DFT results

Q: What does r2SCAN+rVV10 give for Rb3NaPb4 (Cmcm)?
A: The density is 5.70 g/cm3, the signed distance to the hull of all other phases (positive above) is -9 meV per atom and the atomisation energy per atom is 2.34 eV atom⁻¹.

Q: What does DFT (r2SCAN) give for Fe<sub>3</sub>Pd<sub>2</sub> (I4/mmm)?
A: The density is 9.40 g/cm3, the signed distance to the hull of all other phases (positive above) is 25 meV per atom, the atomisation energy per atom is 4.52 eV atom⁻¹ and the DOS(E<sub>F</sub>) is 0.56 per eV per atom.

Task: estimate the r2SCAN+rVV10 result for BaInAlSe<sub>4</sub> (P4/nbm).
Answer: density 4.62 g/cm3, signed distance to the hull of all other phases (positive above) 9 meV per atom and atomisation energy per atom 4.15 eV atom⁻¹

Q: What does DFT (r2SCAN) give for Sc<sub>5</sub>O<sub>2</sub> (C2/c)?
A: The density is 3.65 g/cm3, the signed distance to the hull of all other phases (positive above) is 49 meV per atom, the atomisation energy per atom is 5.47 eV atom⁻¹ and the DOS(E<sub>F</sub>) is 0.17 per eV per atom.

Task: estimate the DFT (r2SCAN) result for NaAgGe (Pnma).
Answer: density 5.46 g/cm3, signed distance to the hull of all other phases (positive above) 111 meV per atom, atomisation energy per atom 2.64 eV atom⁻¹ and DOS(E<sub>F</sub>) 0.28 per eV per atom

Q: What does DFT (r2SCAN) give for CaHf<sub>2</sub>OsIr<sub>2</sub> (P-3m1)?
A: The density is 15.20 g/cm3, the atomisation energy per atom is 6.83 eV atom⁻¹ and the DOS(E<sub>F</sub>) is 0.285 per eV per atom.

Task: estimate the rev-vdW-DF2 result for Nb<sub>5</sub>Se<sub>2</sub> (I4/mmm).
Answer: density 7.87 g/cm3, signed distance to the hull of all other phases (positive above) 16 meV per atom and DOS(E<sub>F</sub>) 0.78 per eV per atom

Task: estimate the r2SCAN+rVV10 result for Li<sub>3</sub>Zn<sub>2</sub>SbO<sub>6</sub> (C2/m).
Answer: density 5.38 g/cm3, signed distance to the hull of all other phases (positive above) 6 meV per atom and atomisation energy per atom 4.27 eV atom⁻¹